DFT results

formula	case	functional	remark	result
a free-standing (111) film of 5 cation layers cut from polar orthorhombic (Pca21) ZrO2	polar axis c, with 1 × (F⁻ added on the positive face and H⁺ added on the negative face) per 46 Å² cell	r2SCAN+rVV10	not checked against measurements	spacing between cation layers 1 and 2 (counted from the polarization's positive face) 2.970 Å; spacing between cation layers 2 and 3 (counted from the polarization's positive face) 2.962 Å; spacing between cation layers 3 and 4 (counted from the polarization's positive face) 2.970 Å; spacing between cation layers 4 and 5 (counted from the polarization's positive face) 2.954 Å
M-phase (P21/c) Hf$_{0.5}$Zr$_{0.5}$O$_2$ (111) film with 5 layers of metal ions and vacuum on both sides	hafnium planes alternating with zirconium planes, each surface carrying 2 NH in place of 2 O per 49 Å² cell	r2SCAN+rVV10	not checked against measurements	spacing between cation layers 1 and 2 (counted from the surface, mean of both faces) 2.784 Å; spacing between cation layers 2 and 3 (counted from the surface, mean of both faces) 2.825 Å